Q: What does HSE06 give for Mn1 Rb4 S4 (space group P4₂/nmc, No. 137)?
A: The theoretical E_g (direct) is 0.82 eV.

Q: What does r²SCAN give for Sr3Au3Zn8 (space group C2/m)?
A: The ΔH_f is -0.41 eV per atom.

Task: estimate the r2SCAN+rVV10 result for Co1 La5 Sb2 (space group Pbam, No. 55).
Answer: V_zz(Co) 14.7 ×10²¹ V/m², EFG asymmetry (Co) 0.23, Co quadrupolar coupling magnitude 150 MHz, highest Co NQR frequency 31.9 MHz, V_zz(Sb) 3.48 ×10²¹ V/m² and EFG asymmetry (Sb) 0.73

Q: What does r²SCAN give for Ag8 As1 (space group I4/mmm, No. 139)?
A: The d_NN(Ag–Ag) is 2.89 Å and the NN Ag–As separation is 2.92 Å.

Q: What does r²SCAN give for Ca1 Se8 Ta4 (space group R-3m, No. 166)?
A: The Ta 5d PDOS per atom integrated over occupied states is 3.9, the Se 4p PDOS per atom integrated over occupied states is 4.5 and the Se 4p-band center vs. E_F (occupied states) is -4.18 eV.

Task: estimate the r2SCAN+U shifted to the HSE06 gap result for Ba2 F1 Fe1 O3 (space group P4/nmm, No. 129).
Answer: static refractive index n(0) 1.96, electronic dielectric constant 3.83, real part of the complex refractive index at 589 nm 2.01, long-wavelength birefringence 0.044, 589 nm birefringence 0.061 and V-number 22

Q: What does r²SCAN give for ordered Hf₀.₂₅Zr₀.₇₅Mn₂ (space group R3m, No. 160)?
A: The average atomic basin volume of hafnium from Bader analysis is 16.5 Å3, the average atomic basin volume of zirconium from Bader analysis is 16.0 Å3 and the average atomic basin volume of manganese from Bader analysis is 16.5 Å3.

Q: What does r²SCAN give for La3 Rh4 Si2 (space group C2/m, No. 12)?
A: The average atomic basin volume of lanthanum from Bader analysis is 21.9 Å3, the average atomic basin volume of rhodium from Bader analysis is 23.4 Å3 and the average atomic basin volume of silicon from Bader analysis is 15.6 Å3.

Task: estimate the r²SCAN result for Cr2 Eu1 Na1 O8 (space group I-4, No. 82).
Answer: net magnetic moment μ 0.50 Bohr magnetons per atom

Q: What does r²SCAN give for GdC2 (space group I4/mmm)?
A: The average partial charge on gadolinium by Bader partitioning is 1.87 e and the average partial charge on carbon by Bader partitioning is -0.93 e.

Q: What does r²SCAN give for Co1 Fe3 Zr2 (space group R-3m, No. 166)?
A: The on-site magnetic moment m_Zr is -0.60 Bohr magnetons, the on-site magnetic moment m_Fe is 2.59 Bohr magnetons and the on-site magnetic moment m_Co is 1.69 Bohr magnetons.

Task: estimate the r2SCAN+rVV10 result for ordered Cs₀.₅Rb₂Na₀.₅Bi (space group P-6m2, No. 187).
Answer: Na quadrupolar coupling magnitude 2.97 MHz and highest Na NQR frequency 1.49 MHz

Task: estimate the r2SCAN+U result for Mg2 Mn3 O8 (space group C2/m, No. 12).
Answer: density of states effective mass for electrons 4.8 m0, N_c at 300 K 2.6e+20 cm⁻³, CB1–CB2 separation within the CBM spin channel 0.01 eV, m_h* 6.1 m0, valence-band density-of-states effective mass 10 m0 and N_v at 300 K 7.9e+20 cm⁻³

Task: estimate the r²SCAN result for NbNi2Rh (space group Pmmn).
Answer: ΔH_f -0.38 eV per atom

Q: What does r²SCAN give for Rh1 Zn1 Zr2 (space group P4/mmm, No. 123)?
A: The spectral width of the hyperbolic regime is 0.00 eV and the mean imaginary part of the interband dielectric function from 800 to 2500 nm is 32.

Task: estimate the r²SCAN result for Ga16 Ir3 La4 (space group P4/mmm, No. 123).
Answer: D(E_F) with spin-orbit interaction 0.16 per eV per atom

Q: What does r2SCAN+rVV10 give for CeSeCl (space group P21/c)?
A: The distance to the convex hull is 50 meV atom⁻¹, the cohesive energy E_c is 5.21 eV per atom and the calculated density is 4.77 g cm⁻³.

Task: estimate the r²SCAN result for Au1 Er1 Pb1 (space group F-43m, No. 216).
Answer: average atomic basin volume of erbium from Bader analysis 17.4 Å3, average atomic basin volume of gold from Bader analysis 28.5 Å3 and average atomic basin volume of lead from Bader analysis 30.6 Å3

Q: What does r²SCAN give for Ca2RhAg3 (space group R-3m) (remark: metallic, and in good metals electrons carry most of the heat)?
A: The K/G is 2.58, the longitudinal speed of sound is 4.19 km s⁻¹, the transverse elastic wave velocity v_t is 2.12 km s⁻¹, the average sound speed v_avg is 2.37 km s⁻¹, the Θ_D is 259 K and the glass limit of κ_lat is 0.63 W/m·K.

Task: estimate the r²SCAN result for B3 Fe1 Mo4 (space group I4/mcm, No. 140).
Answer: average atomic basin volume of molybdenum from Bader analysis 13.1 Å3, average atomic basin volume of iron from Bader analysis 9.7 Å3 and average atomic basin volume of boron from Bader analysis 9.0 Å3

Q: What does r2SCAN+U give for Co1 O7 P2 Zn1 (space group P-1, No. 2)?
A: The ΔH_f is -2.19 eV per atom.

Task: estimate the r²SCAN result for Co3 Cu1 Ge4 La2 (space group P-4m2, No. 115).
Answer: average atomic basin volume of lanthanum from Bader analysis 20.5 Å3, average atomic basin volume of cobalt from Bader analysis 14.6 Å3, average atomic basin volume of copper from Bader analysis 14.7 Å3 and average atomic basin volume of germanium from Bader analysis 18.4 Å3

Task: estimate the r2SCAN+rVV10 result for Br4 Cs1 Hg1 In1 (space group C2/m, No. 12).
Answer: cell volume per atom 38.2 Å³/atom

Task: estimate the r²SCAN result for Ir2 Pd3 Ti4 (space group C2/m, No. 12).
Answer: average partial charge on titanium by Bader partitioning 1.47 e, average partial charge on iridium by Bader partitioning -1.64 e and average partial charge on palladium by Bader partitioning -0.87 e